HfCoGa$_{5}$ [P4/mmm] by r²SCAN+rVV10 => density of electronic states g(E) within roughly 0.2 eV on either side of the Fermi level 0.324 states/eV per atom
InHfZr4N4 [Cm] by revTPSS => density of electronic states g(E) within roughly 0.2 eV on either side of the Fermi level 0.492 states/eV per atom
Sc$_{2}$Pt$_{6}$B [Fm$\bar{3}$m] by vdW-DF3-opt1 => density of electronic states g(E) within roughly 0.2 eV on either side of the Fermi level 0.717 states/eV per atom
MoSn$_{4}$C$_{5}$ [P3m1] by LDA => density of electronic states g(E) within roughly 0.2 eV on either side of the Fermi level 0.276 states/eV per atom
Sr4AuCu3 [Pmm2] by BEEF-vdW => density of electronic states g(E) within roughly 0.2 eV on either side of the Fermi level 0.584 states/eV per atom
TaMnIr6 [P4/mmm] by mBEEF => density of electronic states g(E) within roughly 0.2 eV on either side of the Fermi level 0.794 states/eV per atom, spin polarization near the Fermi level 30.43 %, maximum local spin moment 3.650 μ_B
NbCu$_{7}$ [Fm$\bar{3}$m] by r²SCAN => density of electronic states g(E) within roughly 0.2 eV on either side of the Fermi level 0.447 states/eV per atom, spin polarization near the Fermi level 36.31 %, maximum local spin moment 1.048 μ_B
CdBiP [C2] by r²SCAN => density of electronic states g(E) within roughly 0.2 eV on either side of the Fermi level 0.026 states/eV per atom
FeRhNi$_{4}$ [Amm2], +2% biaxial strain in the (001) plane, other dimensions held by BEEF-vdW => density of electronic states g(E) within roughly 0.2 eV on either side of the Fermi level 0.966 states/eV per atom, spin polarization near the Fermi level -65.36 %, maximum local spin moment 2.889 μ_B
WRu$_{5}$Si$_{4}$ [P4/mmm] by PBEsol (remark: doubtful) => density of electronic states g(E) within roughly 0.2 eV on either side of the Fermi level 0.256 states/eV per atom
CoPd5 [Cmmm] by r²SCAN-L (remark: doubtful: the cells may be in different spin or electronic states, so their differences needn't come from the stated change) => density of electronic states g(E) within roughly 0.2 eV on either side of the Fermi level 1.161 states/eV per atom, spin polarization near the Fermi level -43.99 %, maximum local spin moment 2.190 μ_B
BaAu$_{2}$Al$_{2}$ [C2/m], at 0.5 GPa by optB86b-vdW => density of electronic states g(E) within roughly 0.2 eV on either side of the Fermi level 0.669 states/eV per atom, enthalpy with the P4/nmm phase taken as zero 62.56 meV atom⁻¹
Mn$_{3}$Co$_{4}$Al [Cmmm], +2.25% biaxial strain in the (001) plane, other dimensions held by PBEsol => density of electronic states g(E) within roughly 0.2 eV on either side of the Fermi level 0.653 states/eV per atom, spin polarization near the Fermi level 84.88 %, maximum local spin moment 2.757 μ_B, strain energy per atom 16.07 meV atom⁻¹, mean in-plane normal stress in the tension-positive convention 9.813 GPa
Ti$_{2}$Ru [P$\bar{3}$m1] by vdW-DF => density of electronic states g(E) within roughly 0.2 eV on either side of the Fermi level 0.966 states/eV per atom, spin polarization near the Fermi level -3.73 %, maximum local spin moment 0.899 μ_B
TiMoCN [R3m], at 6 GPa by LDA => density of electronic states g(E) within roughly 0.2 eV on either side of the Fermi level 0.382 states/eV per atom, average band velocity magnitude at E$_{F}$ 5.467 10⁵ m/s
ZrMoCN [R3m] by LDA => density of electronic states g(E) within roughly 0.2 eV on either side of the Fermi level 0.384 states/eV per atom, average band velocity magnitude at E$_{F}$ 4.875 10⁵ m/s
Tl$_{5}$AgO$_{2}$Te [P4/mmm] by WC => density of electronic states g(E) within roughly 0.2 eV on either side of the Fermi level 0.245 states/eV per atom
InAl2N2Sb [P3m1] by r²SCAN => density of electronic states g(E) within roughly 0.2 eV on either side of the Fermi level 0.208 states/eV per atom
Nb$_{2}$MoAs$_{6}$ [C222] by optB88-vdW => density of electronic states g(E) within roughly 0.2 eV on either side of the Fermi level 0.474 states/eV per atom
CuAgIrBr$_{6}$ [R3], +2.4% biaxial strain in the (0001) plane, other dimensions held by LDA => density of electronic states g(E) within roughly 0.2 eV on either side of the Fermi level 1.057 states/eV per atom
half-Heusler ErNiSb [F$\bar{4}$3m] by PBEsol => density of electronic states g(E) within roughly 0.2 eV on either side of the Fermi level 2.609 states/eV per atom, average band velocity magnitude at E$_{F}$ 0.533 10⁵ m/s, spin polarization near the Fermi level -92.55 %, shear modulus (VRH average) 52.94 GPa, E$_{Hill}$ 133.5 GPa, single-crystal elastic constant C11 187.9 GPa
BaIrRh$_{2}$In$_{4}$ [R$\bar{3}$m], +4.5% biaxial strain in the (11-20) plane, other dimensions held by HSE06 => density of electronic states g(E) within roughly 0.2 eV on either side of the Fermi level 0.460 states/eV per atom, strain energy per atom 40.25 meV atom⁻¹, mean in-plane normal stress in the tension-positive convention 5.558 GPa
WReTe4 [Cmm2] by rMS-RPBEl => density of electronic states g(E) within roughly 0.2 eV on either side of the Fermi level 0.358 states/eV per atom
Sn [P6/mmm] by LDA (VWN) => density of electronic states g(E) within roughly 0.2 eV on either side of the Fermi level 0.493 states/eV per atom, average band velocity magnitude at E$_{F}$ 14.21 10⁵ m/s